ordered Ga0.5Al0.5Sb (#115), interstitial Zn, atomically ordered alloy by hybrid DFT (HSE06) (remark: a further charge may be stable; a lower state may be missing; this method missed its lab check) => highest stable charge state 1 e, lowest charge state that is stable 0.00 e
reaction Ni(CH2CHCH2)2(g) → Ni(s) + 4/3 CH3CHCH2(g) + C2H2(g) by r2SCAN+rVV10//rev-vdW-DF2 (remark: this method missed its lab check, putting depositions too far uphill) => E_elec(products) − E_elec(reactants) 1.06 eV, ΔrG at 200 °C, pi = 1 bar for every gas -0.09 eV, ΔrG at 300 °C, pi = 1 bar for every gas -0.32 eV, ΔrG at 400 °C, pi = 1 bar for every gas -0.55 eV
Ta(CH3)3Cl2(ads) → Ta(CH3)2Cl2(ads) + CH3(ads) on the Si-terminated (10-12) surface of TaSi2 at a N(CH3)2 precoverage of 3.9 nm⁻², slab area 1.53 × 10⁻¹⁴ cm² per cell by rev-vdW-DF2 (remark: the layer rearranges into a higher form than its reference, and a lower one may exist; getting through the layer probably has a higher barrier) => d(Ta–C) at the transition state for the bond being cleaved 3.78 Å, TS imaginary mode frequency with a frozen slab (absolute value) 239 cm-1, net charge on the adsorbate at the saddle point (Bader partitioning) -1.24 e, ΔZPE‡ (forward) 0.07 eV
2H-moly disulfide, substitutional F impurity at the S site paired with a substitutional Nb impurity at the Mo site, 2H polytype, at the measured lattice, charge 0, atom: S with 2 Mo at 2.41 to 2.42 Å and 1 Nb at 2.43 Å, 2.4 Å from the defect by DFT (r2SCAN) => ground-state q_Bader(S) -0.71 e, change in S Bader charge relative to the perfect crystal -0.08 e
amorphous In-Zn-O with In:Zn = 1:1, O atom (bonded to 1 In and 2 Zn; 3.64 Å from the defect) at an O vacancy holding one H (charge +1; as H on metal; the missing O was bonded to 1 In and 2 Zn; nearest metals Zn at 1.7 Å, Zn at 1.9 Å, In at 2.2 Å, Zn at 3.3 Å and Zn at 3.5 Å) by HSE06 on r2SCAN geometries (remark: such values missed their lab check; a learned potential made the glass) => oxygen-17 quadrupolar coupling C_Q 4.93 MHz
transition state for conversion of TaBr2F3 and HF into TaBrF4 and HBr by homogeneous vapor-phase protonolysis, singlet-state reaction by ωB97X-D3(BJ) => Ta···Br separation in the bond undergoing cleavage 2.74 Å, Mayer bond order of the breaking Ta–Br bond 0.51, H···F separation in the bond undergoing cleavage 1.23 Å, Mayer bond order of the breaking H–F bond 0.36, distance between the Ta and F atoms of the bond being made 2.07 Å, Mayer bond order of the incipient Ta···F bond 0.58
rearranged form of hydroxylated hexagonal La2O3(0001), with OH, after adsorbing 5.0 HCl per nm², reaction HCl(g) → HCl(surface, split or whole), 1.20 nm² cell by HSE06//r2SCAN+rVV10 (remark: not checked against measurements; a rebuilt layer, which a real surface needn't reach) => integral reaction energy at this coverage, averaged from zero coverage -2.07 eV, average reaction energy from 3.3 per nm² to this coverage -2.17 eV
amorphous In-Ga-O with In:Ga = 1:5, O atom (bonded to 3 Ga; 3.11 Å from the defect) at interstitial H (charge -1; as a hydroxyl; nearest metals Ga at 2.3 Å, Ga at 2.5 Å, Ga at 2.6 Å, Ga at 2.7 Å and Ga at 2.9 Å) by DFT (r2SCAN) (remark: not checked against measurements; a learned potential made the glass; metals trap two of the electrons, and in HSE06 such forms are almost never as stable as charge +1; includes a lasting rearrangement of the glass; without the cell's charged background, about 0.2 eV higher per unit of positive charge; with the core hole its sign may differ) => initial-state oxygen 1s core-electron binding energy minus its mean value in the film without defects -0.07 eV, initial-state O 1s core-level shift (CLS) from the same atom's binding energy in the pristine structure -0.63 eV
Ru(0001) with one fcc-bound H atom per top-layer Ru atom, C atom (bonded to 3 H and Al; one of 2 alike) of intact adsorbed AlHMe2, at a coverage of 0.99/nm² by r2SCAN ΔSCF on r2SCAN+rVV10 geometries (remark: its lab check passed, but had no case like this; a bond of the surface opens) => binding energy of the C 1s photoemission line (zero at the Fermi level, calibrated using one measured line) 282.78 eV
cleavage of the Ti–O bond of TiF3–OSi(OH)3, a molecular model of titanium silicate, by H2O2 in aqueous solution with retention of the O–O linkage, 3 additional explicit water molecules, 1 M etchant, pathway in which the metal first binds the incoming group by PBE0-D3(BJ)/SMD//B3LYP-D4 (remark: this method missed its lab check; the metal has fewer neighbors than in many solids, so may react far more easily than its film; the metal may hold too few waters; ωB97M-V's barriers on metals are below measured ones; forms with a further bridge, which can be much lower, were left out) => effective activation Gibbs energy at 25 °C (maximum rise above the lowest preceding minimum, reactants included) 24.8 kJ mol⁻¹, log10 of the Eyring rate constant per bond (s⁻¹) at 25 °C and 1 M etchant 8.5
Ge on Si's site near the interface of SiO2 on Si0.75Ge0.25(001) strained to Si, 4-coordinated site (all O) in amorphous SiO2, 3.0 Å away from interface 1 by TASK (remark: one site in one model; shallow levels aren't counted) => charge state stable throughout the band gap of Si0.75Ge0.25 0.00 e
amorphous HfO2 with 6.7×10¹⁴ OH/cm², reaction O-Hf(NEtMe)3* + H2O → O-Hf(NEtMe)2(OH)* + HNEtMe (co-reactant's ligand exchange; following O-H* + Hf(NEtMe)4 → O-Hf(NEtMe)3* + HNEtMe; the grafted Hf is bonded to two O and one OH of the surface), slab model with a 1.19 nm² lateral cell by rev-vdW-DF2//r2SCAN+rVV10 (remark: not checked against measurements; one patch of a glass that a learned potential made; the reference surface relaxed to a lower form) => precursor-state adsorption energy before reaction (negative = bound) -0.72 eV, reaction energy with both reactants and products at infinite separation -0.51 eV, reaction energy ΔE, separated reactants → separated products, at the most favorable site found -0.63 eV, reaction energy ΔE, separated reactants → adsorbed products (before desorption) -1.00 eV, E_des (product) 0.50 eV
bare NiSi (010) substrate (Pnma axes, b < a, c), Cl atom (bonded to Si of the surface; one of 2 alike) of reacted TaCl5 (split into Cl3Ta (on Ni and Si) and 2 × Cl (on Si)), at a coverage of 0.89/nm² by r2SCAN ΔSCF on r2SCAN+rVV10 geometries (remark: not checked against measurements; the thin slab distorts; the surface is metastable, as it has a lower form; other products may be lower) => ΔEB(Cl 2p3/2) + Φ(adsorbate-free surface), relative to the average over 5 Cl bonded to Ta in gaseous TaCl5 -2.63 eV, initial-state part of the Cl 2p3/2 shift (relative to Cl bonded to Ta in gaseous TaCl5, a mean over 5 such atoms, after adding the adsorbate-free surface's work function) -0.64 eV, final-state (screening) part of the Cl 2p3/2 shift (relative to Cl bonded to Ta in gaseous TaCl5, a mean over 5 such atoms, after adding the adsorbate-free surface's work function) -1.99 eV
amorphous Al2O3 on amorphous SiO2, Si atom (bonded to 1 H at 1.47 Å and 3 O at 1.62 to 1.63 Å; bonded to the added H; 2.6 Å into the amorphous SiO2 from the interface) at interstitial H (charge -1; 3.8 Å into the amorphous SiO2 from the interface) in a stack by r2SCAN ΔSCF on HSE06 geometries (remark: atoms' shifts narrowly missed their lab check; one small model of the interface; atoms move off their sites; the frozen core made Si's shifts 12% too large in test molecules) => defect-induced shift in the Si 2p binding energy of the same atom -1.49 eV
gaseous Rh(EtCp)(cod), name: (1,5-cyclooctadiene)(ethylcyclopentadienyl)rhodium by binary-encounter-Bethe (BEB) theory on G0W0 levels//ωB97X-D3(BJ) (remark: not checked against measurements) => peak value of the total electron ionisation cross-section Q_ion 48.5 Å², position of the maximum in the electron ionisation cross-section 70 eV
gaseous CrO2(NMe2)2⁻, doublet, anion of: bis(dimethylamido)dioxochromium by ωB97X-D3(BJ) => E_ZPE 4.616 eV
rutile germanium(IV) oxide (#136), substitutional Fe impurity at the Ge site, lowest-energy structure taken separately for each charge by DD-r2SCAN (remark: the supercell may bias an open shell's anisotropy; not checked against measurements) => rate of change of formation energy with (001) in-plane biaxial tensile strain at charge 0 51 meV/%, strain derivative of the defect formation energy under uniaxial tension along [100], charge state 0 13 meV/%
β-Si3N4(0001) with respective NH2 and NH surface densities of 6.0 and 6.0 nm⁻², reaction N-H* + GeMe4 → N-GeMe3* + CH4 (first ligand exchange), simulation box cross-sectional area: 1.50 nm2 by RPBE//r2SCAN+rVV10 (remark: not checked against measurements) => energy of adsorption of the unreacted species (exothermic taken as negative) 0.27 eV, E_rxn (non-interacting reactants to non-interacting products) 0.08 eV, ΔE (separated reactants → adsorbed products, before desorption) 0.21 eV, energy cost of releasing the product molecule from the surface into the gas phase -0.13 eV
clean GaN(10-10) surface, N atom (bonded to 2 C and Si, and to Ga of the surface) of intact adsorbed SiMe3(NMe2), at a coverage of 1.01/nm² by r2SCAN on r2SCAN+rVV10 geometries (remark: at best metastable, as a reacted form is lower) => ground-state partial charge on N from Bader analysis -1.45 e, Bader charge of N with the core hole (hole charge included) -1.29 e, Bader electrons gained by the adsorbate upon core-hole creation (overestimates the charge transfer) 0.22
α-AlF3(01-12) at its fivefold site, reaction Al(CH3COO)* + F* + CH3COOH(g) → Al(CH3COO)2* + HF(g) at a top Al atom (originally bonded to 5 F), 1.92 nm² cell by r2SCAN+rVV10 (remark: not checked against measurements; a state may be metastable) => ligand uptake energy (negative = exothermic) 0.07 eV
adlayer of Cp on Si/Ti-terminated C54-TiSi2(131) (axes a < b < c), slab area 1.84 × 10⁻¹⁴ cm² per cell by RPBE//rev-vdW-DF2 (remark: not checked against measurements; a forced packing, past saturation) => ΔEf per adsorbate at 5.4 nm^-2 vs. CH4(g) and H2(g), mean 7.60 eV
freestanding MoSe2 monolayer with adsorbed MoO2Cl2, molecular adsorption, coverage 0.66 nm⁻² by r2SCAN+rVV10 => Q_Bader(adsorbate), net -0.04 e, change in vacuum level on adsorption 0.15 eV
acetylacetonate loss Rh(acac)(CO)2* → Rh(CO)2* + acac* over Rh(211) carrying a preadsorbed Al layer of 5.6 per nm², 1.78 nm² cell, acac: acetylacetonate by RPBE//rev-vdW-DF2 (remark: the barrier may be too high, as the path starts above the reactants' lowest state; further bonds break past the saddle) => transition-state energy referenced to the vapor-phase reactant -1.69 eV
rhombohedral yttrium oxide fluoride (#166), substitutional Se impurity at the O site by hybrid DFT (HSE06) (remark: a further charge may be stable; a charge may not be stable; the carriers may be the host's own) => lowest charge state that is stable -4 e